Ag1 Si1 Y1 (P-62m) by LDA → density of states within about 0.2 eV of the Fermi energy 0.164 states/eV per atom